First-principles data

BaGe2 [R-3m, #166], fixed SrGe2 cell; rev-vdW-DF2; N(E) within ~0.2 eV of E_F 0.227 states/eV per atom; average Fermi velocity 4.029 10⁵ m/s